Task: estimate the r2SCAN+rVV10 result for the etch step (*Si)2(*SiH)SnH + HCl(g) → (*Si)2SnHCl + *SiH2 (HCl breaking the Sn-Si dimer bond; Sn in place of the reacting Si atom) on Si(100)-(2×1), with one H on each dimer atom (1.18 nm² cell) (remark: its k-points omit Γ, so the gap may be too wide).
Answer: slab valence band maximum (VBM) including surface states, relative to vacuum, before reaction -5.16 eV and energy of the lowest unoccupied state of the initial slab, referenced to vacuum -3.50 eV

Q: What does r2SCAN+rVV10 give for the etch step (*O)3Si(OH) + H2O(g) + H2O(g) → (*O)2Si(OH)2 + *OH + H2O(g) (H2O breaking the Si-O back bond, with a second H2O as the proton's relay) on amorphous SiO2 surface with a coverage of 4.1 OH/nm² (Si site with initial Si-O bond lengths of 1.60, 1.63, 1.64 and 1.64 Å, cleavage of the 1.64 Å bond, 1.45 nm² surface cell) (remark: one patch of a glass that a learned potential made; one site of one small amorphous model; the surface is metastable, as it has a lower form)?
A: The vacuum-referenced energy of the slab's highest occupied state after reaction and desorption of any volatile product is -8.18 eV, the lowest unoccupied orbital energy ε_LUMO of the slab relative to E_vac (post-step, any volatile product removed) is -2.01 eV and the shift in the out-of-plane dipole per cell relative to the pre-step surface (positive toward vacuum, after reaction and loss of any volatile product) is -0.14 e Å.

Q: What does r2SCAN+rVV10 give for a full inhibitor layer of butanal (bound by butanal + H* → C4H9O*) on β-Si3N4(0001) with 6.0 OH and 6.0 NH per nm² (1.50 nm² cell, 6.0 molecules per nm²) (remark: one edge is a state of the slab's back; the slab has a lower form; this layer may not form)?
A: The highest occupied state of the slab referenced to the vacuum level is -5.23 eV and the vacuum-referenced conduction band minimum (CBM) of the slab is -0.57 eV.